Ta<sub>2</sub>CrMn [P4/mmm] by SCAN -> V/N 14.1 A^3/atom
LiIrO<sub>2</sub> [P-3m1] by SevenNet-l3i5 (machine-learned potential) -> formation energy -0.95 eV per atom